DFT results

methylated amorphous SiO2 with 2.8 × 10¹⁴ Si-CH3/cm² and 1.4 × 10¹⁴ OH/cm² (SiOCH model), reaction O-H* + AlMe2(OiPr) → O-AlMe2* + iPrOH (AlMe2(OiPr) = isopropoxodimethylaluminium), 1.45 nm² cell, gas at 10 Pa by transition-state theory on rev-vdW-DF2//r2SCAN+rVV10 (remark: not checked against measurements; an upper limit; one patch of a glass that a learned potential made; the slab may have a lower form) => −kB d ln k_des/d(1/T) of the gaseous product at 250 °C 1.21 eV, log10 of the desorption rate constant of the gaseous product in s⁻¹ at 250 °C 6.4
amorphous Si3N4 surface with 4.3 NH2 nm⁻² and 4.3 NH nm⁻², reaction [C2H3O2]* + Mo(cht)(CO)3 → [C2H3O2]Mo(cht)(CO)2* + CO (Mo(cht)(CO)3 = tricarbonyl(cycloheptatriene)molybdenum) at a full inhibitor layer of acetic acid (bound by AcOH + NH2* → C2H3O2* + NH3; 4.3 per nm²), less one molecule per cell,, 1.16 nm² cell, gas at 10 Pa by transition-state theory on ωB97M-V//r2SCAN+rVV10 (remark: not checked against measurements; its edge-sharing tetrahedra may be unusually reactive; one patch of a glass that a learned potential made; the separated products may be too high; the slab has a lower form; with estimated vibrations) => −kB d ln k_des/d(1/T) of the gaseous product at 250 °C 0.72 eV, log10 of the desorption rate constant of the gaseous product in s⁻¹ at 250 °C 6.7